Calculated properties

AM05 gives Co2 Cu1 Mn2 Zr1 (No. 44) (remark: not the ground state; doubtful: it includes the strain energy of another functional's geometry) an energy of mixing from ZrCo4Cu and ZrMn4Cu in the F-43m structure of 1.799 meV/atom.